First-principles data

Si3Ge (P-4m2) with P on 1.04% of the Si sites (3.8×10²⁰ cm⁻³), ordered alloy, periodic array of neutral dopants, site beside 4 Si, at the undoped r2SCAN lattice, site symmetry -42m, no spin-orbit coupling by LAK on r²SCAN geometries (remark: the same calculation in HSE06 missed its lab check; another form is close in energy, and other methods may prefer it) -> optical mass m_opt of the unperturbed host bands filled to the same electron concentration 0.440 m_e, bare plasma energy for the same number of electrons in the rigid bands of the undoped host 1.09 eV
AlAs (F-43m) with C on 6.25% of the As sites (1.4×10²¹ cm⁻³), periodic array of neutral dopants, at the undoped r2SCAN lattice, no spin-orbit coupling by TASK on r²SCAN geometries (remark: the same calculation in HSE06 missed its lab check) -> rigid-band optical mass of the undoped host at the same hole density 0.575 m_e, rigid-band unscreened plasma energy of the pristine host at equal hole density 1.81 eV
Si3Ge:Te (P-4m2, [Te] = 3.8×10²⁰ cm⁻³, 1.04% of Si sites), ordered alloy, charge-neutral dopants repeated periodically, Si_2Ge_2-coordinated site, cell at the pristine-host r2SCAN lattice, site symmetry mm2 (C2v), spin-orbit omitted by DFT-r2SCAN (remark: the same calculation in HSE06 missed its lab check; another form is close in energy, and other methods may prefer it; the sampled k-points may miss some valleys) -> optical effective mass for the same electron doping modelled by a uniform neutralising background instead of dopants 0.443 m_e, unscreened free-carrier plasma energy of the undoped crystal with as many electrons and a uniform neutralising background 1.53 eV
InAlP2:Si (P-4m2, [Si] = 6.8×10²⁰ cm⁻³, 6.25% of Al sites), ordered alloy, periodically repeated neutral dopants, lattice constants fixed at the undoped r2SCAN values, no SOC by LAK on r²SCAN geometries (remark: the same calculation in HSE06 missed its lab check; the sampled k-points may miss some valleys) -> optical effective mass for the same electron doping modelled by a uniform neutralising background instead of dopants 0.463 m_e, unscreened free-carrier plasma energy of the undoped crystal with as many electrons and a uniform neutralising background 1.42 eV